Calculated properties

Within RPBE+D3, LiAu2H6 in P321, No. 150 is found to have a density of states N(E) averaged over approximately EF ± 0.2 eV of 0.107 states/eV per atom. ordered Sn0.5Si1.5GeC in Cm, No. 8 (+2% uniaxial strain along [100], other dimensions held) was studied in GFN1-xTB (tight binding), where its density of states N(E) averaged over approximately EF ± 0.2 eV equals 0.052 states/eV per atom. Within PBEsol+D3(BJ), Ga4C in Pm-3m, No. 221 is found to have an E_form of 0.64 eV per atom. Within GGA-PBEsol, a 2D sheet of GeSb2SeTe3 (+3.6% uniaxial strain in its plane, at right angles to a shortest lattice vector) is found to have an energy difference ΔE with respect to the unstrained lattice of 6.895 meV/atom. A 2D sheet of MgSn2O3 (+2% uniaxial strain along a shortest lattice vector) was studied in HSE06@PBE, where its CBM depth below vacuum equals 2.34 eV. ZrNbB4 in P6/mmm, No. 191 was studied in r²SCAN, where its elastic tensor component C33 equals 455.7 GPa, its elastic tensor component C44 equals 251.2 GPa, its Poisson's ratio (Voigt–Reuss–Hill average) equals 0.166, its longitudinal acoustic velocity (polycrystalline average) equals 9.434 km/s, its transverse wave speed cT in a polycrystalline solid equals 5.971 km/s and its Debye temperature from elastic constants equals 916.2 K. B1 CaSe (+1.2% uniaxial strain along [111]) was studied in TASK, where its calculated band gap equals 3.33 eV. When unstrained CaSe (NaCl type, Fm-3m) is measured, the band gap is 3.85 eV (single crystal, 2 K, indirect, X conduction band to Gamma valence band). MgZn4O5 in C2/m (+2.25% uniaxial strain along [001]) was studied in r²SCAN, where its maximum first-shell bond length around oxygen equals 2.154 Å and its mean lateral strain ε_lat equals -0.566 %. SnGe6SeTe6 in Cm (+4.5% uniaxial strain along [100]) was studied in HSE06@PBE, where its calculated minimum direct band gap equals 0.734 eV. rock salt AgCl (-3% biaxial strain in the (110) plane) was studied in PBE0@PBE, where its calculated minimum direct band gap equals 5.167 eV. Measurements on unstrained AgCl (Fm-3m) find a smallest direct gap of 5.15 eV (single crystal, direct transition at zone centre). Within GGA-PBEsol, ordered ZnS0.5Te0.5 in R3m, No. 160 (remark: without LO-TO splitting) is found to have a highest phonon wavenumber at q = 0 (without LO–TO splitting) of 309 cm-1. ordered Cs0.5Rb0.5TlBr0.5Cl2.5 in Imm2, No. 44 was studied in PET-OMat-S+D3(BJ) (machine-learned potential), where its E_form equals -1.53 eV per atom.